1. δ′-Ti2N (I41/amd), (101) surface, 14.9 Å film: HISS work function Φ 2.7 eV
2. Heusler DyPd2In(110) surface, 4.7 Å thick layer: PBEsol work function Φ 3.3 eV
3. La5Cu4Zn(101) surface (P4/mmm, tetragonal), 10.6 Å thick layer: r2SCAN work function Φ 3.0 eV
4. LaRhAsF(100) surface (P4/nmm, tetragonal), 12.0 Å thick layer: PBEsol work function Φ 3.7 eV
5. CrRuIrGa(110) surface (F-43m, cubic), 8.4 Å thick layer: LDA (remark: not the ground state) work function Φ 4.9 eV
6. Au2InSn, (11-20) film, slab thickness of about 8 Å, indexed in the ordered cell, In atoms nearest the surface replaced with Ag: HSE03 work function Φ 4.5 eV
7. MgAu2Ga(10-10) surface (P63/mmc, hexagonal), 7.6 Å thick layer: MGGAC work function Φ 4.3 eV
8. Ta5Nb4Pt(110) surface (P4/mmm, tetragonal), 9.3 Å thick layer: vdW-DF-cx work function Φ 4.3 eV
9. Ru2CoCuAl2 (P4/mmm), (110) surface, 8.2 Å film: SG4 work function Φ 4.8 eV
10. ZrAg2(100) surface (I4/mmm, tetragonal), 3.5 Å thick layer: LDA (remark: doubtful) work function Φ 3.9 eV
11. MoIr(110) surface (P4/mmm, tetragonal), 3.9 Å thick layer: SCAN+rVV10 work function Φ 4.7 eV
12. WCrB(100) surface (Immm, orthorhombic), 7.6 Å thick layer: TASK work function Φ 4.1 eV
13. RhNi4Cu4 (I4/mmm), (001) surface, 7.0 Å film: WC (remark: doubtful) work function Φ 4.8 eV
14. Co2Ni8Zn(100) surface (C2/m, monoclinic), 18.2 Å thick layer: r2SCAN work function Φ 4.4 eV
15. Ag2Cu3In (Cm), (010) surface, 9.1 Å film: N12 work function Φ 3.8 eV
16. Pd2Si(100) surface (P4/nmm, tetragonal), 9.3 Å thick layer: HSE06 work function Φ 4.7 eV; vs experimental value: Pd2Si (P-62m): work function 5.1 eV
17. Ti3Mo2Co(101) surface (P4/mmm, tetragonal), 11.6 Å thick layer: r2SCAN work function Φ 3.6 eV
18. ScZr8 (I4/mmm), (001) surface, 6.6 Å film: PBEsol work function Φ 3.7 eV
19. WNi2, (110) film, about 11 Å thick ({111} on the underlying cubic axes), with Pd for the outermost Ni: SOGGA work function Φ 5.3 eV
20. Mn2Co4Ga2C(101) surface (I4/mmm, tetragonal), 16.8 Å thick layer: HSE06 (remark: doubtful) work function Φ 4.5 eV
21. SrN(001) surface (C2/m, monoclinic), 6.6 Å thick layer: r2SCAN work function Φ 1.8 eV
22. RhCo(100) surface (I41/amd, tetragonal), 7.2 Å thick layer: PBEsol work function Φ 5.0 eV
23. NaCd4As3(11-20) surface (R-3m, rhombohedral), 6.7 Å thick layer: r2SCAN work function Φ 4.7 eV
24. Y5InTe4, (001) film, about 9 Å thick (on the ordered crystal's own axes), with Tl for the outermost In: HSE06 work function Φ 3.1 eV